| compound | space group | case | functional | remark | result |
|---|---|---|---|---|---|
| vacuum-separated HfO₂ (1̄11) slab containing 6 cation layers and constructed from the monoclinic structure (space group P21/c) | - | bare, doped with 2 Sc for Hf and 1 O vacancy per 44 Å² cell, dopants in the outermost cation layer | PBEsol on r2SCAN+rVV10 geometries | not checked against measurements | solution energy (taking up bixbyite Sc2O3 and giving off monoclinic HfO2) 0.051 eV per Sc; vacuum-level step change ΔΔE_vac (doped minus undoped, dopant side minus opposite side) -0.79 eV |
| AlAs | F4̄3m, #216 | Ge_As at the (111) intrinsic stacking fault, charge -1 | r2SCAN | - | Bader charge of Ge at the site nearest the fault plane -2.38 e; shortest interatomic distance from Ge at the site adjacent to the fault plane (closest site) 2.415 Å; Q_Bader(Ge), far from the fault -2.38 e; shortest bond length of Ge in the bulk-like region away from the fault 2.413 Å |
| C–C scission C2(a) → 2 C(a) on the Rh(211) slab | - | - | optB88-vdW//rev-vdW-DF2 | not checked against measurements | reaction energy E_rxn, non-interacting separate adsorbates -0.42 eV |
| Ti substituting for Si at the asymmetric 82° grain boundary (-1 3 -2)/(-1 0 1) in C54 TiSi2 | - | lowest arrangement found, 2.48 antisite atoms per nm², with a the shortest axis and c the longest | RPBE | not checked against measurements | mean energy change per antisite atom on segregation from a substitutional site in bulk TiSi₂ (negative if bound) -1.66 eV |
| CH₃CCH adsorbed at the (011) face of PtSi with Si termination (axis convention b < a < c) | - | - | r2SCAN+rVV10//rev-vdW-DF2 | the same calculation in rev-vdW-DF2 missed its lab check on binding energies | ΔG_ads (harmonic approximation, 200 °C, 10 Pa) -1.23 eV; ΔG_ads (harmonic approximation, 300 °C, 10 Pa) -0.97 eV; ΔG_ads (harmonic approximation, 400 °C, 10 Pa) -0.71 eV |
| HfN | Fm-3m | Zn migration by the vacancy mechanism, on Hf's site, paired with a vacancy of Hf | optB86b-vdW on r2SCAN geometries | not checked against measurements | solute–vacancy binding enthalpy at 0 K (positive when the pair is bound) 0.11 eV |
| LiPd₂Sn | Fm3̄m, #225 | r2SCAN structure | LAK + Boltzmann transport with a constant mean free path | the same calculation in r2SCAN missed its lab check; the lattice has imaginary phonons at 295 K in one or more functionals | nH(295 K) from the magnitude of the mean Hall coefficient 83.2 ×10²² cm⁻³; Hall mobility at 295 K normalized to a 1 nm mean free path 0.0908 cm²/(V s) |
| interstitial O in amorphous In-Ga oxide (In:Ga = 1:2) | - | at a site where it rests at charge 0 as a peroxide ion, with O bonded to Ga at 1.82 Å, and O bonded to Ga at 1.81 Å, Ga at 2.22 Å | HISS | a learned potential made the glass; not checked against measurements, and a related check on crystals missed; one site in one model; includes a lasting rearrangement of the glass | (2−/0) charge transition level below the CBM 1.99 eV; (2−/0) charge transition level above the VBM 1.89 eV |
| amorphous In-Ga-Zn oxide (In:Ga:Zn = 1:1:4) | - | O atom (bonded to 1 In, 1 Ga and 2 Zn; 3.34 Å from the defect) at an O vacancy holding two H (charge 0; as two H on metals; the missing O was bonded to 1 In and 3 Zn; nearest metals Zn at 1.9 Å, Zn at 2.1 Å, Zn at 2.3 Å, In at 2.6 Å and Zn at 3.1 Å) | HSE06 on r2SCAN geometries | such values missed their lab check; a learned potential made the glass | NQCC C_Q for ¹⁷O -2.06 MHz |
| amorphous In-Zn oxide (In:Zn = 1:1) | - | O atom (bonded to 3 In; 2.66 Å from the defect) at an O vacancy (charge 0; the missing O was bonded to 2 In and 2 Zn; nearest metals Zn at 1.6 Å, In at 2.0 Å, Zn at 2.1 Å, In at 2.3 Å and Zn at 3.4 Å) | LAK on r2SCAN geometries | such values missed their lab check; a learned potential made the glass; it may ionize in a larger cell | NQCC C_Q for ¹⁷O 6.28 MHz |
| hydroxylated monoclinic HfO₂(1̄11) with 2.3 terminal and 2.3 bridging OH/nm² | - | reaction OH* + CF3COOH → O2CCF3* + H2O (surface group's replacement), 1.31 nm² cell | ωB97M-V//r2SCAN+rVV10 | not checked against measurements | E_rxn (separated products vs. separated reactants) -1.00 eV; E_rxn at the most stable site found (separated products vs. separated reactants) -1.31 eV; reaction energy from separated reactants to adsorbed products, before desorption -2.20 eV; energy of desorption of the gaseous product 1.21 eV |
| SiO₂/Si₀.₅Ge₀.₅(001) system with the in-plane lattice parameter fixed to that of Si | - | O atom (bonded to 2 Si at 1.61 to 1.68 Å with an angle of 134°; 3.3 Å from the defect's centre; 0.8 Å into the amorphous SiO2 from the interface) at a Si dangling bond (backed by two Si and one Ge) (charge -1; 0.5 Å into the Si0.5Ge0.5 from the interface) in a stack | HSE06 | one small model of the interface; the alloy is an ordered stand-in | ground-state intrinsic atomic orbital (IAO) charge on the oxygen atom -0.90 e |
| wet-etch step in which aqueous HF₂⁻ cleaves the Si-Si bond of SiH₂-SiH₂ in the SiH₂(SiH₂)₃ ring representing amorphous silicon | - | 3 further explicit waters, etchant at 1 mol/L, associative path | ωB97M-V/SMD//B3LYP-D4 | this method missed its lab check | E_elec(RC) rel. to isolated reactants -30.6 kJ mol⁻¹; electronic energy of transition state 1 (silicon–fluorine bond formation) referenced to the infinitely separated reactants -4.1 kJ mol⁻¹; electronic energy of formation of the first intermediate (adduct) from the isolated reactants -11.4 kJ mol⁻¹; E_elec of the Si–Si cleavage transition state TS2 relative to the sum of the isolated reactant energies -1.5 kJ mol⁻¹; electronic energy of IM2 (bond cleaved, new group attached to the centre) with respect to the isolated reactants -16.5 kJ mol⁻¹; electronic energy ΔE of the product complex referenced to the free reactants -173.2 kJ mol⁻¹ |
| gas-phase ion-pair formation e⁻ + ZrCp2 → ZrCp⁺ + Cp⁻ + e⁻ | - | - | r2SCAN-D4//ωB97X-D3(BJ) | not checked against measurements | thermochemical reaction threshold ΔE(0 K) 8.42 eV |
| bare Mo(110) surface | - | reaction MoO2Br2 → MoBr* + O* + O* + Br* (in which further bonds part too), 1.12 nm² cell, gas at 10 Pa | transition-state theory on rev-vdW-DF2//r2SCAN+rVV10 | this method missed its lab check on sticking probabilities; an upper limit; no saddle was found | log10 of the reactive sticking probability at 250 °C 0.0 |
| bare Ru(0001) surface | - | full inhibitor layer of N,N-dimethylaniline (bound by PhNMe2 → C8H10N* + ½ H2), 1.57 nm² cell, 1.9 molecules per nm² | r2SCAN+rVV10 | - | vacuum level relative to the Fermi level, E_vac − EF 2.98 eV |
| gas-phase dissociative ionization e⁻ + SiEtCl2 → SiEtCl + Cl⁺ + 2 e⁻ | - | - | B2GP-PLYP-D3(BJ)//ωB97X-D3(BJ) | not checked against measurements | thermochemical reaction threshold ΔE(0 K) 16.29 eV |
| hexafluoroacetylacetone (enol) adsorbed on bare TiN(100) | - | coverage 0.86 per nm², intact | r2SCAN+rVV10 | at best metastable, as a reacted form is lower in r2SCAN+rVV10 | surface deformation energy 0.92 eV; adsorbate preparation energy 2.52 eV; interaction energy (E_int) of the distorted fragments, adsorbate and surface -6.78 eV; nonlocal correlation contribution to the adsorption energy (dispersion) -0.70 eV |
| isolated slab of 10 cation layers cut parallel to the (010) plane of β-Ga₂O₃ (space group C2/m) | - | indexed on a 12.2 × 3.0 × 5.8 Å cell, with 3 HF taken up on each face per 69 Å² cell | r2SCAN+rVV10 | not checked against measurements | mean cation–OH bond distance for 2-fold coordinated OH at the surface 1.93 Å; average net charge from Bader analysis of surface OH attached to 2 metal centers -0.62 e |
| a-InGaZnO (In:Ga:Zn = 1:3:6) | - | defect-free | HSE06 ΔSCF on r2SCAN geometries | such values missed their lab check; a learned potential made the glass | change in the mean binding-energy difference O 1s less Ga 2p (relative to crystalline β-Ga2O3, mean over 4 quenched samples) -0.22 eV; change in the mean binding-energy difference O 1s less Ga 2p (relative to crystalline β-Ga2O3, lowest of 4 quenched samples) -0.27 eV; change in the mean binding-energy difference O 1s less Ga 2p (relative to crystalline β-Ga2O3, highest of 4 quenched samples) -0.17 eV; 1σ spread of the change in the mean binding energy difference (O 1s − Ga 2p) across 4 quenched samples 0.05 eV; change in the mean binding-energy difference O 1s less In 3d (relative to crystalline In2O3, mean over 4 quenched samples) 0.18 eV; change in the mean binding-energy difference O 1s less In 3d (relative to crystalline In2O3, lowest of 4 quenched samples) 0.01 eV |
| Hf atom dissolved interstitially in amorphous Ti₃₇Al₂₇C₃₆ | - | relaxed from the largest voids, mean over sites | r2SCAN | a learned potential made the glass | atomic magnetic moment of Hf at a local energy minimum 0.0 μB; distance from Hf to its nearest neighbor at rest 2.19 Å |
| interstitial oxygen in amorphous InGaZnO₄ | - | at a site where it rests at charge 0 as a peroxide ion, with O bonded to Ga at 1.88 Å, Zn at 2.07 Å, and O bonded to Zn at 2.00 Å, Zn at 2.22 Å | DD-PBE0 | a learned potential made the glass; not checked against measurements, and a related check on crystals missed; a single hole may be bound too weakly; one site in one model | (−/0) charge transition level below the CBM 1.02 eV; (−/0) charge transition level above the VBM 2.51 eV |
| bare Cu(111) surface | - | reaction RuO4 → RuO3* + O* at a full inhibitor layer of 1,2,4-triazole (bound by triazole → C2H2N3* + ½ H2; 5.4 per nm²), less one molecule per cell,, 1.48 nm² cell | r2SCAN+rVV10 | an unconfirmed saddle; the inhibitors move aside, over an unknown barrier | Bader atomic charge of the Ru atom taking part in the reaction, at the transition state 1.55 e; Bader atomic charge of the O atom taking part in the reaction, at the transition state -1.02 e |
| LiTaO₃ | R3c, #161 | LiNbO3-type structure, in tension along [0001], other stresses relaxed | HSE06 on r2SCAN geometries | the same calculation in r2SCAN missed its lab check; in r2SCAN an instability sets in before the peak | ideal tensile strength (ITS) estimate at the critical strain from r2SCAN 30.3 GPa |
| α-quartz SiO₂(0001) with 9.7 geminal silanols per nm², after replacing 3.5 OH per nm² by F | - | 1.44 nm² cell | r2SCAN+rVV10 | - | vacuum-referenced valence-band maximum (VBM) of the slab -8.38 eV; conduction band minimum of the slab relative to vacuum -2.06 eV |
| β-Si₃N₄ | - | P_Si | HSE06 | - | distance between P and its nearest neighbor N in the +1 charge state 1.65 Å; P displacement from the ideal lattice site, charge state +1 0.01 Å; distance between P and its nearest neighbor N in the -1 charge state 1.72 Å; P displacement from the ideal lattice site, charge state -1 1.40 Å; distance between P and its nearest neighbor N in the -3 charge state 1.78 Å; P displacement from the ideal lattice site, charge state -3 1.80 Å |
| Ir | Fm-3m | free-standing 0.77 nm thick (100) film, 4 atomic layers, with 6.7 Cl atoms/nm² adsorbed in an ordered layer on the top face, 300 K, current along [001] | PBEsol on rescaled r2SCAN geometries | not checked against measurements | ballistic conductance per unit width for a Fermi level shift of -0.2 eV 15.7 G₀/nm; ballistic conductance per unit width for a Fermi level shift of -0.1 eV 15.0 G₀/nm; ballistic conductance per unit width for a Fermi level shift of +0.1 eV 14.2 G₀/nm; ballistic conductance per unit width for a Fermi level shift of +0.2 eV 12.6 G₀/nm |
| gaseous BCl2(OMe2) | - | name: dichloro(dimethyl ether)boron | ωB97M-V//ωB97X-D3(BJ) | not checked against measurements | adiabatic electron affinity (optimised anion fragmented but still loosely held together) 2.22 eV |
| gaseous MoOCl(OMe)⁻ | - | anion of: chloro(methoxo)oxomolybdenum | ωB97M-V//ωB97X-D3(BJ) | - | ground state multiplicity M 2 |
| rutile TiO₂ | - | Be_Ti | r2SCAN | - | distance between Be and its nearest neighbor O in the +2 charge state 1.59 Å; Be displacement from the ideal lattice site, charge state +2 0.85 Å; distance between Be and its nearest neighbor O in the -2 charge state 1.55 Å; Be displacement from the ideal lattice site, charge state -2 1.07 Å |
| the aqueous conversion of [Cd(C4H4O6)(H2O)5] (capped trigonal prismatic, singlet, ligand bound by 1 alcohol OH and 1 carboxyl O, protonated at alcohol O and coordinated alcohol O) to [Cd(C4H4O6)(H2O)4] (capped octahedral, singlet, ligand bound by 2 alcohol OH and 1 carboxyl O, protonated at coordinated alcohol O ×2) | - | balanced by liquid water; ligand, in any protonation state: L-tartrate | PBE0-D3(BJ)/SMD//B3LYP-D4 with no outer waters | not checked against measurements | standard-state Gibbs free energy change (25 °C) -6.0 kJ mol⁻¹ |
| Si-I | - | Oᵢ–Liᵢ complex, charge +1, atom: Li with 1 O at 1.87 Å and 7 Si at 2.49 to 2.84 Å, part of the defect | HSE06 ΔSCF on r2SCAN geometries | such values missed their lab check, which had only other elements; one k-point can split like atoms by about 0.3 eV | Li 1s core-level binding energy shift relative to interstitial Li in charge state +1 0.04 eV |